DFT results

At the r2SCAN+rVV10 level, polar Pca2₁ Hf$_{0.5}$Zr$_{0.5}$O$_2$ containing Y on 6.25% of cation sites together with compensating O-site vacancies on 1.56% of O sites ((111) film at -1% biaxial strain, one quasi-random Hf15Zr15Y2O63 cell, uniform polarization reversal with the polar and spacer layers swapping roles) shows a V/N$_{cation}$ at the transition state of 33.55 Å3 and a calculated E$_{gap}$ (at the transition state) of 4.09 eV.

At the r2SCAN+rVV10 level, polar orthorhombic (Pca21) Hf$_{0.5}$Zr$_{0.5}$O$_2$ with Ga on 3.12% of the cation sites and Ta on 3.12% of the cation sites (stress-free, one quasi-random Hf15Zr15GaTaO64 cell, uniform polarization reversal with oxygen crossing the cation planes, through Pbcm) shows a V/N$_{cation}$ at the transition state of 32.46 Å3 and a calculated E$_{gap}$ (at the transition state) of 4.29 eV.

According to r2SCAN+rVV10, antipolar orthorhombic (Pbca) HfO$_2$ doped with 3.12 cat.% Ce (stress-free, one quasi-random Hf31CeO64 cell) has a unit-cell volume per cation site of 33.13 Å3.

At the r2SCAN+rVV10 level, antipolar orthorhombic (Pbca) HfO$_2$ with Si on 6.25% of cation sites and uncompensated O vacancies on 3.12% of O sites (stress-free, one quasi-random Hf30Si2O62 cell) shows a unit-cell volume per cation site of 32.60 Å3.

At the r2SCAN+rVV10 level, polar Pca2₁ Hf$_{0.5}$Zr$_{0.5}$O$_2$ containing La on 6.25% of cation sites together with compensating O-site vacancies on 1.56% of O sites ((001) film at -1% biaxial strain, one quasi-random Hf15Zr15La2O63 cell) shows a unit-cell volume per cation site of 33.71 Å3, an average polar anion displacement relative to the fluorite structure of 0.286 Å and a mean biaxial stress (tension positive) of -4.4 GPa.

According to r2SCAN+rVV10, the tetragonal polymorph of Hf$_{0.5}$Zr$_{0.5}$O$_2$ (P42/nmc) with tin replacing 12.5% of the host cations (stress-free, one quasi-random Hf14Zr14Sn4O64 cell) has a unit-cell volume per cation site of 33.71 Å3.

According to r2SCAN+rVV10, polar Pca2₁ ZrO$_2$ containing Sc on 6.25% of cation sites together with compensating O-site vacancies on 1.56% of O sites ((001) film at +2% biaxial strain, one quasi-random Zr30Sc2O63 cell, lowest unconstrained path found for polarization reversal in 32 formula units) has a V/N$_{cation}$ at the transition state of 35.03 Å3 and a calculated E$_{gap}$ (at the transition state) of 4.00 eV.

According to r2SCAN+rVV10, polar orthorhombic (Pca21) ZrO2 with Ti on 6.25% of the cation sites ((111) film at 0% biaxial strain, one quasi-random Zr30Ti2O64 cell, uniform polarization reversal with oxygen crossing the cation planes, through Pbcm) has a V/N$_{cation}$ at the transition state of 33.02 Å3 and a calculated E$_{gap}$ (at the transition state) of 3.54 eV.

According to r2SCAN+rVV10, wurtzite Al$_{0.67}$Sc$_{0.33}$N with 16.7% Gd on the cation sublattice (stress-free, one quasi-random Al24Sc16Gd8N48 cell) has a unit-cell volume per cation site of 25.36 Å3, a ratio of lattice constants c/a of 1.488 and an average internal cell parameter u, in units of c of 0.4048.

According to r2SCAN+rVV10, Gd-doped tetragonal (P42/nmc) Hf$_{0.5}$Zr$_{0.5}$O$_2$ with Gd on 6.25% of cation sites and compensating vacancies on 1.56% of O sites (clamped to the polar phase's (111) plane at +3% biaxial strain, in its own lowest orientation, one quasi-random Hf15Zr15Gd2O63 cell) (remark: the tetragonal cell is distorted, and is tetragonal only on average) has a unit-cell volume per cation site of 34.60 Å3 and a mean biaxial stress (tension positive) of 5.3 GPa.

According to r2SCAN+rVV10, zinc blende AlN with Mg on 4.17% of the cation sites and Hf on 4.17% of the cation sites (stress-free, one quasi-random Al44Mg2Hf2N48 cell) has a unit-cell volume per cation site of 21.33 Å3.

At the r2SCAN+rVV10 level, indium-doped zinc blende Al$_{0.83}$Sc$_{0.17}$N, 16.7 at.% on the cation sublattice (stress-free, one quasi-random Al32Sc8In8N48 cell) shows a unit-cell volume per cation site of 23.51 Å3.

At the r2SCAN+rVV10 level, wurtzite GaN with 2.08% B on the cation sublattice (stress-free, one quasi-random Ga47BN48 cell) shows a unit-cell volume per cation site of 22.34 Å3, a ratio of lattice constants c/a of 1.629 and an average internal cell parameter u, in units of c of 0.3767.

At the r2SCAN+rVV10 level, polar orthorhombic (Pca21) Hf$_{0.5}$Zr$_{0.5}$O$_2$ ((111) film at -1% biaxial strain, one quasi-random Hf16Zr16O64 cell) shows a unit-cell volume per cation site of 33.11 Å3, an average polar anion displacement relative to the fluorite structure of 0.295 Å and a mean biaxial stress (tension positive) of -4.1 GPa.

According to r2SCAN+rVV10, polar orthorhombic (Pca21) ZrO2 with Sc on 6.25% of the cation sites and Ta on 6.25% of the cation sites (stress-free, one quasi-random Zr28Sc2Ta2O64 cell) has a unit-cell volume per cation site of 33.61 Å3 and an average polar anion displacement relative to the fluorite structure of 0.286 Å.

At the r2SCAN+rVV10 level, layered hexagonal (held flat) Al0.67Sc0.33N with Ti on 4.17% of the cation sites and C on 4.17% of the anion sites (stress-free, one quasi-random Al30Sc16Ti2C2N46 cell) shows a unit-cell volume per cation site of 22.03 Å3 and a ratio of lattice constants c/a of 1.251.

At the r2SCAN+rVV10 level, layered hexagonal (held flat) GaN with Sc on 8.33% of the cation sites (clamped to the wurtzite phase's (0001) plane at -1% biaxial strain, one quasi-random Ga44Sc4N48 cell) shows a unit-cell volume per cation site of 22.46 Å3, a ratio of lattice constants c/a of 1.623 and a mean biaxial stress (tension positive) of -24.5 GPa.

At the r2SCAN+rVV10 level, tetragonal (P42/nmc) Hf$_{0.5}$Zr$_{0.5}$O$_2$ co-doped with 6.25 at.% Al and 6.25 at.% Ta (cation basis) (stress-free, one quasi-random Hf14Zr14Al2Ta2O64 cell) (remark: the tetragonal cell is distorted, and is tetragonal only on average) shows a unit-cell volume per cation site of 33.35 Å3.

According to r2SCAN+rVV10, wurtzite AlN alloyed with Sc at 25% of cation sites, where Sc-containing and Sc-free basal cation planes alternate (stress-free, Al36Sc12N48 cell, uniform polarization reversal through the layered hexagonal structure) has a V/N$_{cation}$ at the transition state of 21.45 Å3, a transition-state c/a ratio of 1.288 and a calculated E$_{gap}$ (at the transition state) of 2.81 eV.

At the r2SCAN+rVV10 level, antipolar orthorhombic (Pbca) Hf$_{0.5}$Zr$_{0.5}$O$_2$ doped with 6.25 cat.% Ce (clamped to the polar phase's (001) plane at +1% biaxial strain, in its own lowest orientation, one quasi-random Hf15Zr15Ce2O64 cell) shows a unit-cell volume per cation site of 34.08 Å3 and a mean biaxial stress (tension positive) of 3.6 GPa.

At the r2SCAN+rVV10 level, polar Pca2₁ HfO$_2$ containing Ca on 3.12% of cation sites together with compensating O-site vacancies on 1.56% of O sites (stress-free, one quasi-random Hf31CaO63 cell) shows a unit-cell volume per cation site of 33.27 Å3 and an average polar anion displacement relative to the fluorite structure of 0.277 Å.

At the r2SCAN+rVV10 level, the tetragonal polymorph of Hf$_{0.5}$Zr$_{0.5}$O$_2$ (P42/nmc) with silicon replacing 6.25% of the host cations (clamped to the polar phase's (001) plane at 0% biaxial strain, in its own lowest orientation, one quasi-random Hf15Zr15Si2O64 cell) (remark: the tetragonal cell is distorted, and is tetragonal only on average) shows a unit-cell volume per cation site of 33.46 Å3 and a mean biaxial stress (tension positive) of 0.4 GPa.

At the r2SCAN+rVV10 level, layered hexagonal phase of ZnO with a calcium cation fraction of 4.17%, constrained to stay flat (stress-free, one quasi-random Zn46Ca2O48 cell) shows a unit-cell volume per cation site of 22.75 Å3 and a ratio of lattice constants c/a of 1.298.

According to r2SCAN+rVV10, Ge-doped polar orthorhombic ZrO$_2$ (Pca2₁) with Ge on 6.25% of cation sites (clamped to the polar phase's (001) plane at +1% biaxial strain, in its own lowest orientation, one quasi-random Zr30Ge2O64 cell) has a unit-cell volume per cation site of 34.16 Å3 and a mean biaxial stress (tension positive) of 2.4 GPa.